| Crystal | Symmetry | experiment | Functional | Result |
|---|---|---|---|---|
| Ca2Pt | Fm-3m | - | r2SCAN meta-GGA | computed band gap 0.00 eV |
| Cs2CaTe2 | Ibam | - | DD-r2SCANH with spin-orbit coupling | excess of the least direct gap over the band gap by DD-r2SCANH 0.29 eV |
| ScNbNi2P2 | P21/m | - | r2SCAN meta-GGA | spin polarisation of the current, negative for the minority spin 0.0 %; lowest plasma frequency of any direction 1.46 eV; highest plasma frequency of any direction 1.89 eV; resistivity times mean free path 45.4 10⁻¹⁶ Ω m²; resistivity times mean free path, along the best axis 38.2 10⁻¹⁶ Ω m²; resistivity times mean free path, along the worst axis 60.1 10⁻¹⁶ Ω m² |
| orthorhombic HCl | - | density 1.507 g/cm³ (rhombic, 81 K) | r2SCAN meta-GGA | density 1.53 g/cm³; energy above competing phases -531 meV/atom; cohesive energy 2.40 eV/atom |
| LiCuSb | R-3m | - | r2SCAN meta-GGA | net moment 0.00 μB per atom |
| Na2Ca(O2)2 | C2/m | - | r2SCAN+rVV10 | net moment 0.00 μB per atom |
| KBa4Nb3S12 | P1 | - | r2SCAN meta-GGA | volume 31.8 Å³ per atom |
| K2LiAlH3F3 | R3m | - | r2SCAN meta-GGA | volume 12.0 Å³ per atom |
| RbBiO2 | C2/c | - | HSE06 hybrid DFT | volume 22.1 Å³ per atom |
| LiCu2NbS4 | P-42m | - | r2SCAN+rVV10 | density 3.65 g/cm³; energy above competing phases 35 meV/atom; cohesive energy 4.50 eV/atom |
| CaB8O6 | P-3 | - | r2SCAN meta-GGA | net moment 0.00 μB per atom |
| ScMoO4 | C2/m | - | r2SCAN+rVV10 | static permittivity 103.1 |